First-principles data

DFT-PBEsol run on BaCa2Sn (space group No. 63), (001) surface plane, 18.0 Å film finished: specific surface energy = 0.62 J/m²
DFT (r2SCAN) run on TiTaMoAl (space group No. 99) finished: density of states N(E) averaged over approximately EF ± 0.4 eV = 0.521 states/eV per atom
hybrid DFT (HSE06) run on Pd4AuCu, film with its surfaces parallel to the (110) planes, about 12 Å thick, with Li for the outermost Au finished: work function φ = 4.58 eV
DFT (r2SCAN) run on SrCaAg (space group No. 107), neutral Ca vacancy, 27-atom cell, from the pure elements finished: formation energy = 1.07 eV